ordered Mg0.5Zn0.5Se (P3m1), neutral Zn antisite on the Mg site (site 2 of 3), 36-atom cell, from the pure elements | GGA-PBEsol | defect formation energy 1.10 eV
ordered Ga0.5Al1.5O3 (R3), neutral vacancy on the Ga sublattice, 40-atom cell, from the pure elements | GGA-PBEsol | defect formation energy 9.07 eV